* tetragonal zinc tin phosphide (P-4m2), (001) plane strained biaxially by +2%: PBEsol+SOC computed smallest direct gap 0.351 eV; vs expt.: unstrained ZnSnP2 (chalcopyrite, I-42d): band gap = 1.45 eV
* tetragonal Ta3In (P4/mmm): DFT-LDA electronic DOS in a window of about ±0.2 eV centered on the Fermi energy 0.573 states/eV per atom, avg. Fermi velocity v_F 3.549 10⁵ m/s
* MgPd5 (Cmmm), +2.4% biaxial strain in the (001) plane, other dimensions held: HISS computed band gap 0.00 eV
* trigonal ordered Cs0.5K2.5Bi (P3m1): PET-MAD-S 1.6 (machine-learned potential) lowest zone-centre optic mode frequency (negative when imaginary) 28.98 cm⁻¹